At the HSE06 level, the neutral point defect Vac_W (site 2 of 3) in S9 Se1 Ta2 W3 (R3m, no. 160) (45-atom cell, chemical potentials of the pure elements) (remark: doubtful: it includes the strain energy of another functional's geometry) shows a defect formation energy of 6.1 eV.
At the optPBE-vdW level, the neutral point defect Vac_La (site 2 of 2) in Ca1 La3 Se4 (Cmmm, no. 65) (32-atom cell, chemical potentials of the pure elements) (remark: doubtful: it includes the strain energy of another functional's geometry) shows a defect formation energy of 1.9 eV.
According to r2SCAN, a neutral F vacancy in RaSnF6 (R-3) (24-atom cell, from the pure elements) has a defect formation energy of 5.0 eV.
According to HSE06, the neutral point defect Vac_Mg in ordered Mg₀.₅Hg₀.₅Se (P2₁/m, no. 11) (32-atom cell, chemical potentials of the pure elements) (remark: doubtful: it includes the strain energy of another functional's geometry) has a defect formation energy of 5.0 eV.
According to r2SCAN+D3(BJ), the neutral point defect Va_V (site 2 of 2) in Mo3 V4 (R3̄m, no. 166) (28-atom supercell, V-rich conditions) has a defect formation energy of 3.8 eV.
At the WC level, a neutral C vacancy (site 2 of 2) in V4C3 (Cmmm) (28-atom cell, V-rich) (remark: doubtful: it includes the strain energy of another functional's geometry) shows a defect formation energy of -0.5 eV.
At the BEEF-vdW level, a neutral Ti vacancy in Ti2TaNbC4 (R-3m) (32-atom cell, from the pure elements) (remark: doubtful: it includes the strain energy of another functional's geometry) shows a defect formation energy of 6.4 eV.
According to LDA, a neutral S vacancy (site 1 of 2) in Cd3STe2 (P3m1) (48-atom cell, from the pure elements) has a defect formation energy of 2.6 eV.
At the SevenNet-0+D3(BJ) (machine-learned potential) level, a neutral Br vacancy in Cu2TeBr6 (R-3) (36-atom cell, from the pure elements) shows a defect formation energy of 1.5 eV.
At the MACE-MPA-0 (machine-learned potential) level, the neutral point defect Ptᵢ in Ge12 La1 Pt4 (Im3̄, no. 204) (34-atom cell, chemical potentials of the pure elements) shows a defect formation energy of 0.5 eV.
According to OFR2, the neutral point defect Hᵢ in Ba2 Bi1 Mg1 O6 (Fm3̄m, no. 225) (30-atom cell, chemical potentials of the pure elements) (remark: doubtful: it includes the strain energy of another functional's geometry) has a defect formation energy of -1.8 eV.
At the r2SCAN+SOC level, the neutral point defect Vac_Pd in B1 Pd4 Pt2 (Fddd, no. 70) (28-atom cell, chemical potentials of the pure elements) (remark: doubtful: it includes the strain energy of another functional's geometry) shows a defect formation energy of 1.3 eV.
According to r2SCAN, the neutral point defect Sr_Ca in Al1 Ca2 Sr1 (P4/mmm, no. 123) (32-atom cell, chemical potentials of the pure elements) has a defect formation energy of 0.0 eV.
At the HSE06 level, the neutral point defect Vac_Sb (5-fold site) in Pd4 Sb3 Sn1 Sr2 (P4̄m2, no. 115) (30-atom cell, chemical potentials of the pure elements) (remark: doubtful: it includes the strain energy of another functional's geometry) shows a defect formation energy of 2.5 eV.
According to OFR2, the neutral point defect Tiᵢ in In1 N2 Ti3 (P6₃/mmc, no. 194) (48-atom cell, chemical potentials of the pure elements) (remark: doubtful: it includes the strain energy of another functional's geometry) has a defect formation energy of 5.9 eV.
At the PBEsol level, a neutral Zr-on-Y antisite in Y2Zr2N3 (P-1) (35-atom cell, from the pure elements) shows a defect formation energy of -0.1 eV.